As1 In4 N1 P2 in #156 / PBEsol (remark: without LO-TO splitting) / highest-frequency Γ mode without LO–TO splitting 499 cm-1
Be1 Pb1 S4 Zn2 in #121, fixed BeHgZn2S4 cell / PBEsol (remark: without LO-TO splitting) / highest-frequency Γ mode without LO–TO splitting 601 cm-1